Calculated properties

1. SiBr2* → SiBr* + Br* on Si-terminated NbSi2(10-12) with 15.6 Si/nm² preadsorbed, in-plane cell area 1.53 nm²: rev-vdW-DF2 (remark: this method missed its lab check on clean surfaces' barriers; the surface itself rearranges; the layer rearranges into a lower form than its reference; an adsorbed state may be short-lived; the layer has a lower arrangement that the search missed; the layer is metastable) reverse activation barrier from the separately adsorbed products 0.62 eV